Calculated properties

Crystal; Space group; Case; Theory; Remark; Result
amorphous indium zinc oxide with an atomic In:Zn ratio of 1:5; -; O atom (neighbours Zn at 1.90 Å (which has 4 O), Zn at 1.92 Å (4 O), Zn at 1.96 Å (4 O), In at 2.22 Å (5 O)), defect-free, quenched sample 1; r²SCAN ΔSCF; "not checked against measurements; a learned potential made the glass"; O 1s binding energy relative to the average for oxygen in the defect-free film 0.65 eV
amorphous phase of In-Ga-Zn-O with 1:1:4 cation stoichiometry; -; O atom (neighbours Zn at 2.01 Å (which has 4 O), Zn at 2.03 Å (4 O), In at 2.14 Å (5 O), In at 2.22 Å (5 O)), defect-free, quenched sample 1; r²SCAN ΔSCF; "not checked against measurements; a learned potential made the glass"; O 1s binding energy relative to the average for oxygen in the defect-free film 0.28 eV
bare Ru(0001); -; O atom (bonded to H and C) of intact adsorbed acetic acid, coverage 0.99 per nm²; r²SCAN ΔSCF on r²SCAN+rVV10 geometries; not checked against measurements; "binding-energy shift ΔEb of the O 1s photoemission peak after adding the work function of the surface without adsorbates, taking O attached to H and C in gas-phase AcOH as zero -1.91 eV; initial-state part of the O 1s shift (relative to O bonded to H and C in gaseous AcOH, after adding the adsorbate-free surface's work function) 1.29 eV; final-state (screening) part of the O 1s shift (relative to O bonded to H and C in gaseous AcOH, after adding the adsorbate-free surface's work function) -3.20 eV"
orthorhombic Hf0.5Zr0.5O2(100) on amorphous SiO2; -; "O atom (bonded to 2 Zr at 2.04 to 2.25 Å and 2 Hf at 2.24 to 2.28 Å; 2.3 Å from the defect's centre; 2.4 Å into the orthorhombic Hf0.5Zr0.5O2 from the interface) at an O vacancy (charge 0; 3.0 Å into the orthorhombic Hf0.5Zr0.5O2 from the interface) in a stack"; r²SCAN ΔSCF on HSE06 geometries; "atoms' shifts narrowly missed their lab check; one small model of the interface; the alloy is an ordered stand-in"; core-level O 1s binding-energy shift (relative to the mean line inside the orthorhombic Hf0.5Zr0.5O2 without the defect) 0.22 eV
hydroxyl-covered (0001) face of alpha-Al2O3 bearing 15.3 bridged OH groups per square nanometre; -; "O atom (bonded to C and Ti; accepting 2 H bonds from O; one of 4 alike) of intact adsorbed Ti(OiPr)4, coverage 0.73 per nm²"; HSE06 ΔSCF on r²SCAN+rVV10 geometries; not checked against measurements; core-level O 1s binding-energy shift (relative to O bonded to C and Ti in gaseous Ti(OiPr)4) -0.75 eV
a-InGaZnO4 at a low density of 5.24 g/cm³; -; "O atom (neighbours Zn at 2.01 Å (which has 4 O), Zn at 2.01 Å (4 O), In at 2.15 Å (6 O), In at 2.24 Å (6 O); 2.38 Å from the defect) at an O vacancy (charge +2; the missing O was bonded to 2 In and 1 Zn; nearest metals In at 2.0 Å, In at 2.1 Å, Zn at 2.3 Å, Ga at 3.1 Å and Zn at 3.2 Å)"; HSE06 ΔSCF on r²SCAN geometries; "not checked against measurements; a learned potential made the glass; includes a lasting rearrangement of the glass; without the cell's charged background, about 0.2 eV higher per unit of positive charge"; O 1s binding energy relative to the average for oxygen in the defect-free film 0.35 eV
amorphous phase of In-Ga-Zn-O with 1:2:1 cation stoichiometry; -; O atom (neighbours In at 2.05 Å (which has 6 O), In at 2.10 Å (5 O), In at 2.19 Å (6 O), In at 2.28 Å (5 O)), defect-free, quenched sample 3; r²SCAN ΔSCF; "not checked against measurements; a learned potential made the glass"; O 1s binding energy relative to the average for oxygen in the defect-free film -0.22 eV
silanol-terminated SiO2 (α-cristobalite, (101) face) with 4.9 single ≡Si–OH sites per nm²; -; "O atom (in C9H21HfO3; bonded to C and Hf; accepting an H bond from O; one of 3 alike) of the adsorbed product of the step O-H* + Hf(OiPr)4 → O-Hf(OiPr)3* + iPrOH, coverage 0.61 per nm²"; PBEsol ΔSCF on r²SCAN+rVV10 geometries; "not checked against measurements; the product may have lower forms"; core-level O 1s binding-energy shift (relative to O bonded to C and Hf in gaseous Hf(OiPr)4) 0.27 eV
amorphous In-Ga-Zn oxide (In:Ga:Zn = 4:2:3); -; "O atom (neighbours Ga at 1.84 Å (which has 3 O), Zn at 1.90 Å (4 O), In at 2.14 Å (5 O); 2.23 Å from the defect) at an O vacancy holding two H (charge 0; as two H on metals; the missing O was bonded to 2 In and 2 Ga; nearest metals Ga at 1.7 Å, Ga at 2.2 Å, In at 2.4 Å, In at 2.4 Å and Zn at 3.6 Å)"; HSE06 ΔSCF on r²SCAN geometries; "not checked against measurements; a learned potential made the glass"; O 1s binding energy relative to the average for oxygen in the defect-free film 0.04 eV
amorphous phase of In-Ga-Zn-O with 2:2:1 cation stoichiometry; -; "O atom (neighbours Ga at 1.80 Å (which has 4 O), Zn at 1.96 Å (4 O), In at 2.16 Å (6 O); H at 2.27 Å; 2.28 Å from the defect) at interstitial H (charge -1; as H on metal; nearest metals In at 1.8 Å, In at 2.0 Å, Ga at 2.8 Å, In at 3.1 Å and Zn at 3.2 Å)"; HSE06 ΔSCF on r²SCAN geometries; "not checked against measurements; a learned potential made the glass; usually not the lowest form at this charge; without the cell's charged background, about 0.2 eV higher per unit of positive charge"; O 1s binding energy relative to the average for oxygen in the defect-free film -0.31 eV
Mo(110)/m-HfO2(010)/Mo(110) (+5.6 O/nm²); -; "O atom (bonded to 1 Hf at 2.08 Å and 3 Mo at 2.11 to 2.34 Å; 1.4 Å outside the electrode's outer plane) in a stack"; LAK ΔSCF on r²SCAN geometries; "atoms' shifts narrowly missed their lab check; one small model of the interface; the shift's zero is unsure by a few tenths of an eV"; O 1s CLS vs. mean BE in m-HfO2(010) at 3–5.5 Å from the metal -0.32 eV
(001)-oriented monoclinic HfO2 on amorphous SiO2; -; "O atom (bonded to 1 Si at 1.66 Å and 2 Hf at 2.18 to 2.26 Å; 2.1 Å from the defect's centre; 0.1 Å into the amorphous SiO2 from the interface) at an O vacancy (charge +2; 0.5 Å into the monoclinic HfO2 from the interface) in a stack"; PBEsol ΔSCF on HSE06 geometries; "atoms' shifts narrowly missed their lab check; one small model of the interface; atoms move off their sites"; "EB(O 1s, with defect) − EB(O 1s, same atom without defect) 0.88 eV; O 1s initial-state shift referenced to the same atom without the defect 0.94 eV; final-state contribution to the O 1s core-level shift relative to the same atom without the defect -0.06 eV"
amorphous indium gallium oxide with an atomic In:Ga ratio of 3:1; -; "O atom (of a hydroxyl; neighbours Ga at 1.92 Å (which has 3 O), In at 2.32 Å (6 O), In at 2.34 Å (6 O); H at 0.970 Å; 0.97 Å from the defect) at an O vacancy holding two H (charge +2; as one H on metal and a hydroxyl; the missing O was bonded to 2 In and 2 Ga; nearest metals Ga at 2.0 Å, In at 2.2 Å, Ga at 2.2 Å, In at 2.7 Å and Ga at 3.4 Å)"; r²SCAN ΔSCF; "a learned potential made the glass; without the cell's charged background, about 0.2 eV higher per unit of positive charge"; O 1s binding energy relative to the average for oxygen in the defect-free film 2.41 eV
amorphous In-Ga-Zn oxide (In:Ga:Zn = 1:1:2); -; "O atom (of a hydroxyl; neighbours Zn at 2.01 Å (which has 4 O), Zn at 2.08 Å (5 O), In at 2.36 Å (6 O); H at 0.970 Å; 0.97 Å from the defect) at interstitial H (charge +1; as a hydroxyl; nearest metals Zn at 2.4 Å, Zn at 2.6 Å, Zn at 2.9 Å, In at 2.9 Å and In at 3.4 Å)"; HSE06 ΔSCF on r²SCAN geometries; "a learned potential made the glass; without the cell's charged background, about 0.2 eV higher per unit of positive charge"; O 1s binding energy relative to the average for oxygen in the defect-free film 2.02 eV
surface-hydroxylated m-ZrO2(-111) (4.5 OH_br/nm²); -; "O atom (bonded to H and C, and to Zr of the surface; donating an H bond to O) of intact adsorbed hexafluoroacetylacetone (enol), coverage 0.75 per nm²"; PBEsol ΔSCF on r²SCAN+rVV10 geometries; "not checked against measurements; at best metastable, as a reacted form is lower; a bond of the surface opens"; core-level O 1s binding-energy shift (relative to O bonded to H and C in gaseous Hhfac) -2.36 eV
(OH + H)/Si(100)-(2×1) (one pair per dimer, all OH on one side of the row); -; "O atom (in C7H6O; bonded to C, and to Si of the surface) of reacted benzaldehyde (inserted into a surface Si-Si bond), coverage 0.85 per nm²"; r²SCAN ΔSCF on r²SCAN+rVV10 geometries; "not checked against measurements; other products may be lower"; "core-level O 1s binding-energy shift (relative to O bonded to C in gaseous benzaldehyde) -1.24 eV; initial-state part of the O 1s shift (relative to O bonded to C in gaseous benzaldehyde) 0.49 eV; final-state (screening) part of the O 1s shift (relative to O bonded to C in gaseous benzaldehyde) -1.73 eV"
amorphous Ga-Zn oxide (Ga:Zn = 5:1); -; O atom (neighbours Ga at 1.82 Å (which has 4 O), Ga at 1.85 Å (4 O), Ga at 1.95 Å (5 O)), defect-free, quenched sample 1; HSE06 ΔSCF on r²SCAN geometries; "not checked against measurements; a learned potential made the glass"; O 1s binding energy relative to the average for oxygen in the defect-free film 0.70 eV
amorphous indium zinc oxide with an atomic In:Zn ratio of 1:1; -; "O atom (neighbours Zn at 1.91 Å (which has 4 O), Zn at 2.00 Å (4 O), In at 2.11 Å (6 O); 2.09 Å from the defect) at an O vacancy holding one H (charge +1; as H on metal; the missing O was bonded to 1 In and 3 Zn; nearest metals Zn at 1.7 Å, In at 2.2 Å, Zn at 2.4 Å, Zn at 2.5 Å and In at 3.3 Å)"; r²SCAN ΔSCF; "not checked against measurements; a learned potential made the glass; without the cell's charged background, about 0.2 eV higher per unit of positive charge"; O 1s binding energy relative to the average for oxygen in the defect-free film -0.44 eV
monoclinic gallium oxide; -; interstitial Ga adjacent to an In atom occupying a Ga lattice site (Ga_i–In_Ga), charge +1, on the Ga site with 6 O at 1.94 to 2.07 Å, atom: O with 3 Ga at 1.86 to 2.04 Å and 1 In at 2.20 Å, 2.0 Å from the defect; PBEsol ΔSCF on r²SCAN geometries; such values missed their lab check; "oxygen 1s core-electron binding energy minus its value at the same site in the defect-free lattice 0.19 eV; O 1s core-level binding energy shift relative to the average over O sites in the perfect crystal 0.30 eV"
wurtzite zinc oxide; #186; interstitial Zn adjacent to a Cu atom occupying a Zn lattice site (Zn_i–Cu_Zn), charge +1, atom: O with 1 Cu at 1.84 Å and 4 Zn at 2.03 to 2.24 Å, 1.8 Å from the defect; r²SCAN ΔSCF; such values missed their lab check; "O 1s core-electron binding energy shift (ΔCEBE) relative to the pristine lattice 0.91 eV; initial-state O 1s binding-energy shift with respect to the pristine crystal 1.10 eV; core-hole screening component of the oxygen 1s XPS chemical shift vs. the defect-free crystal -0.19 eV"
amorphous phase of In-Ga-Zn-O with 4:1:1 cation stoichiometry; -; "O atom (of a hydroxyl; neighbours In at 2.13 Å (which has 5 O), In at 2.25 Å (6 O), In at 2.53 Å (6 O); H at 0.978 Å; 0.98 Å from the defect) at interstitial H (charge +1; as a hydroxyl; nearest metals In at 2.4 Å, In at 2.6 Å, In at 2.7 Å, Zn at 2.7 Å and In at 3.1 Å)"; r²SCAN ΔSCF; "a learned potential made the glass; without the cell's charged background, about 0.2 eV higher per unit of positive charge"; O 1s binding energy relative to the average for oxygen in the defect-free film 1.65 eV
N-incorporated SiO2 on Si(110); -; "O atom (bonded to 2 Si at 1.61 to 1.68 Å with an angle of 148°; 3.4 Å from the defect's centre; 0.5 Å into the amorphous SiO2 from the interface) at a Si dangling bond (backed by three Si, a centre of the Pb family) (charge -1; 0.6 Å into the Si from the interface) in a stack"; r²SCAN ΔSCF on HSE06 geometries; "atoms' shifts narrowly missed their lab check; one small model of the interface"; O 1s CLS vs. mean BE inside defect-free a-SiO2 -1.23 eV
amorphous phase of In-Ga-Zn-O with 1:4:1 cation stoichiometry; -; "O atom (of a hydroxyl; neighbours Ga at 1.92 Å (which has 5 O), Ga at 2.04 Å (5 O), In at 2.55 Å (6 O); H at 0.991 Å; 0.99 Å from the defect) at interstitial H (charge -1; as a hydroxyl; nearest metals Ga at 2.4 Å, Ga at 2.5 Å, In at 2.6 Å, Ga at 2.7 Å and In at 2.9 Å)"; HSE06 ΔSCF on r²SCAN geometries; "a learned potential made the glass; metals trap two of the electrons, and in HSE06 such forms are almost never as stable as charge +1; includes a lasting rearrangement of the glass; without the cell's charged background, about 0.2 eV higher per unit of positive charge"; O 1s binding energy relative to the average for oxygen in the defect-free film 1.37 eV
HfO2-on-SiO2 dielectric stack on the (001) surface of silicon; -; mean line of the regular O atoms inside the amorphous SiO2 on the channel's lower face in a stack; HSE06 ΔSCF; "one small model of the interface; includes this model's interface dipole"; O 1s BE shift (vs. mean line inside the a-SiO2 on top of the channel) 0.06 eV
amorphous phase of In-Ga-Zn-O with 5:1:6 cation stoichiometry; -; O atom (neighbours Zn at 1.95 Å (which has 4 O), Zn at 1.96 Å (4 O), Zn at 1.98 Å (4 O), In at 2.30 Å (5 O)), defect-free, quenched sample 4; LAK ΔSCF on r²SCAN geometries; "not checked against measurements; a learned potential made the glass"; O 1s binding energy relative to the average for oxygen in the defect-free film 0.30 eV
HfO2/GaN(0001) stack; -; "O atom (bonded to 3 Hf at 2.02 to 2.14 Å; 4.0 Å into the amorphous HfO2 from the interface at the Ga face (0001) of GaN) in a stack"; PBEsol ΔSCF on HSE06 geometries; "atoms' shifts narrowly missed their lab check; one small model of the interface"; "O 1s core-level shift with respect to the mean binding energy in the a-HfO2 interior 0.03 eV; initial-state (IS) term of the O 1s core-level shift (CLS) with the mean line inside the amorphous HfO2 taken as zero 0.03 eV; final-state screening component of the O 1s XPS shift from the mean line in the bulk-like region of the amorphous HfO2 0.00 eV"
amorphous In-Ga-Zn oxide (In:Ga:Zn = 3:1:1); -; "O atom (of a hydroxyl; neighbours Zn at 1.95 Å (which has 4 O), Zn at 2.03 Å (4 O), In at 2.18 Å (5 O); H at 0.969 Å; 0.97 Å from the defect) at interstitial H (charge -1; as a hydroxyl; nearest metals Zn at 2.3 Å, Zn at 2.5 Å, In at 2.5 Å, In at 2.8 Å and Ga at 3.0 Å)"; r²SCAN ΔSCF; "a learned potential made the glass; metals trap two of the electrons, and in HSE06 such forms are almost never as stable as charge +1; includes a lasting rearrangement of the glass; without the cell's charged background, about 0.2 eV higher per unit of positive charge"; O 1s binding energy relative to the average for oxygen in the defect-free film 1.78 eV
rutile SnO₂; -; Re at the Sn position, charge +3, atom: O with 1 Re at 1.88 Å and 2 Sn at 2.23 Å, 1.9 Å from the defect; HSE06 ΔSCF on r²SCAN geometries; such values missed their lab check; O 1s core-electron binding energy shift (ΔCEBE) relative to the pristine lattice 1.75 eV
Al2O3/Al0.25Ga0.75N(0001) stack; -; "O atom (bonded to 3 Al at 1.76 to 1.86 Å; 3.2 Å from the defect's centre; 5.2 Å into the amorphous Al2O3 from the interface at the Ga face (0001) of Al0.25Ga0.75N) at an O vacancy (charge +2; 3.9 Å into the amorphous Al2O3 from the interface at the N face (000-1) of Al0.25Ga0.75N) in a stack"; r²SCAN ΔSCF on HSE06 geometries; "atoms' shifts narrowly missed their lab check; one small model of the interface; the glass has partly ordered; includes a wider rearrangement of the stack; atoms move off their sites"; O 1s CLS vs. mean BE inside defect-free a-Al2O3 1.15 eV
cation-terminated In0.5Ga0.5As(001)/Al2O3 heterostructure; -; "O atom (bonded to 3 Al at 1.83 to 1.90 Å; 2.6 Å from the defect's centre; 4.1 Å into the amorphous Al2O3 from the interface) at an O vacancy (charge 0; 5.8 Å into the amorphous Al2O3 from the interface) in a stack"; HSE06 ΔSCF; "atoms' shifts narrowly missed their lab check; one small model of the interface; the alloy is an ordered stand-in"; O 1s CLS vs. mean BE inside defect-free a-Al2O3 -0.30 eV
NH2/NH-terminated a-Si3N4 (4.3 NH2 nm⁻², 4.3 NH nm⁻²); -; "O atom (bonded to C and Al; accepting 2 H bonds from N) of intact adsorbed AlMe2(OiPr), coverage 0.86 per nm²"; r²SCAN ΔSCF on r²SCAN+rVV10 geometries; "not checked against measurements; one small patch, and a learned potential made the glass; the surface is metastable, as it has a lower form"; "O 1s CLS vs. the central O of C–O–Al in gaseous Me2AlOiPr -2.08 eV; initial-state part of the O 1s shift (relative to O bonded to C and Al in gaseous AlMe2(OiPr)) -1.01 eV; final-state (screening) part of the O 1s shift (relative to O bonded to C and Al in gaseous AlMe2(OiPr)) -1.07 eV"
monoclinic HfO2; P21/c; W on Hf's site next to a vacancy of Hf, charge -2, atom: O with 2 Hf at 1.93 to 2.00 Å, 2.1 Å from the defect; PBEsol ΔSCF on r²SCAN geometries; such values missed their lab check; "oxygen 1s core-electron binding energy minus its value at the same site in the defect-free lattice -1.41 eV; O 1s core-level binding energy shift relative to the average over O sites in the perfect crystal -1.64 eV"